First-principles data

Ru3ScB4 (Cmcm) | r2SCAN | volume: 10.5 Å3/atom
Cu3I2Cl (Imm2) | r²SCAN+rVV10 shifted to the HSE06 gap | calculated absorption edge offset above Eg: 0.08 eV | optical absorption edge at 10 μm⁻¹ (direct transitions only): 4.01 eV | linear absorption coefficient (direct transitions, 589 nm): 0.00 per μm | η_max of an ideal 0.5 μm thick solar cell (direct transitions only): 11.3 %
Ca3Co2O7 (Cc) | r²SCAN+U | elastic stiffness constant C11: 243 GPa | elastic stiffness constant C12: 134 GPa | elastic stiffness constant C13: 103 GPa | elastic stiffness constant C22: 189 GPa | elastic stiffness constant C23: 90.5 GPa | elastic stiffness constant C33: 166 GPa
SnBa4SbO (Cmcm) | r²SCAN+rVV10 | ħω_p: 1.60 eV | Fermi-surface rms average of vF: 2.87 ×10⁵ m/s | ρλ: 60.6 ×10⁻¹⁶ Ω m² | plasma frequency along the direction where it is lowest: 0.81 eV | ωp,max: 1.90 eV | ρλ product along the best axis: 44.8 ×10⁻¹⁶ Ω m²
MgPbKCl6 (P-31c) | r²SCAN+rVV10 shifted to the HSE06 gap | calculated absorption edge offset above Eg: 0.06 eV | optical absorption edge at 10 μm⁻¹ (direct transitions only): 0.94 eV | linear absorption coefficient (direct transitions, 589 nm): 0.91 per μm | η_max of an ideal 0.5 μm thick solar cell (direct transitions only): 8.2 %
MgNiRuGe (F-43m) | r2SCAN | 400–700 nm absorption cross section per volume of a sphere in water in the small-particle limit: 17 μm²/μm³ | 700–1350 nm absorption cross section per volume of a sphere in water in the small-particle limit: 6.6 μm²/μm³
Ag2RuLa8 (C2/m) | r2SCAN | La 5d PDOS at EF (states/eV/La atom): 1.08 | La 4f PDOS at EF (states/eV/La atom): 0.11 | Ru 4d PDOS at EF (states/eV/Ru atom): 0.38 | Ag 4d PDOS at EF (states/eV/Ag atom): 0.060
UAuNaS3 (Cmcm) | r2SCAN | volume: 24.1 Å3/atom
NiPd5As4 (C2/m) | r2SCAN | 3d-projected electron count per Ni site in the occupied bands: 8.8 | occupied Ni 3d band centre relative to EF: -2.47 eV | 4d-projected electron count per Pd site in the occupied bands: 9.2 | occupied Pd 4d band centre relative to EF: -3.24 eV | 4s-projected electron count per As site in the occupied bands: 1.7 | occupied As 4s band centre relative to EF: -11.57 eV
TaNb3Ru4 (P4/mmm) | r2SCAN | interband ε2 at 0.5 eV: 32 | interband ε2 at 0.75 eV: 58 | interband ε2 at 1 eV: 45 | interband ε2 at 1.25 eV: 33 | interband ε2 at 1.5 eV: 29 | interband ε2 at 2 eV: 25
SnAg2Sb (C2/m) | r2SCAN | CIELAB lightness: 85 | a* (CIELAB colour): 1 | b*: 2 | chroma (C*ab): 2
IrMn2Ge (P4/mmm) | r2SCAN | product of resistivity and electron mean free path along the least favourable axis: 24.1 ×10⁻¹⁶ Ω m²